Simulation summary

| formula | symmetry | functional | formation enthalpy [eV per atom] |
|---|---|---|---|
| Nb1 Si6 Ta1 Zr1 | P2, No. 3 | DFT-r2SCAN | -0.49 |